| Formula | Case | Functional | Remark | Binding energy of 2 F relative to free atoms (positive = bound), in charge state 0 before and after [eV] | Eb relative to 2 free F atoms (positive if bound), EF at the VBM of a-HfO₂ [eV] | Total binding energy with respect to 2 isolated F atoms (positive = stable), Fermi level at the middle of the a-HfO₂ band gap [eV] | Energy required to remove 2 F as free atoms, with EF at the CBM of amorphous HfO₂ [eV] |
|---|---|---|---|---|---|---|---|
| V_O–2F complex near the interface of a-HfO₂ on a-SiO₂ | 1.5 Å into the a-SiO₂ from interface 1 | HSE | one site in one model; not checked against measurements | 11.00 | 4.15 | 9.70 | 11.00 |